Compound	Space group	System	Functional	Result
Sb₃AsSe₆	P2₁/m	two-dimensional structure, 1 layer	r²SCAN+D3(BJ)	EA 4.33 eV
Ba₂SnGe	Amm2	-	PBEsol	atomic volume 34.9 Å^3/atom